Calculated properties

Crystal  Space group  System  Method  Formation energy [eV/atom]
alpha-tantalum oxyphosphate  -  -  r²SCAN  -2.8
Ba₃Tb₆O₁₁(O₂)  P2₁/m  NM calculation  r²SCAN  -3.4
Tl3CaHgTa3O14  C2/c  -  r2SCAN+rVV10  -2.2
BaPbIn₂Ge₈N₁₄  P3  -  r²SCAN  -0.2
Ba₂Sb₂O₇  Imma  -  r²SCAN  -2.2
Sc₄GaS₅  R-3m  -  r²SCAN  -1.8
Pb4O7  R-3  -  HSE06  -0.8
Na₂(BH₄)Cl  P4/nbm  -  r2SCAN+rVV10  -0.8